Y-Ta-Co compound Y2TaCo2 in Immm, biaxial ε_∥ = +3%, (001) plane by r2SCAN (remark: doubtful) => average in-plane stress (tensile positive) 4.951 GPa
In4GaAsSb4 in Imm2, biaxial ε_∥ = -1.6%, (001) plane by SOGGA => average in-plane stress (tensile positive) -1.091 GPa
Ba2MgS2Br2 in I4/mmm, biaxial ε_∥ = +1.2%, (001) plane by r2SCAN+D4 => average in-plane stress (tensile positive) 1.053 GPa